{"formula": "F₅SbSr", "sg": "#57", "case": "ion: F, by: vacancy, directions: 1", "xc": "a learned potential (on structures that it relaxed and DFT didn't)", "diffusion barrier of fluorine vacancies along the easiest route, computed with a machine-learning force field (MLFF) [eV]": 0.26}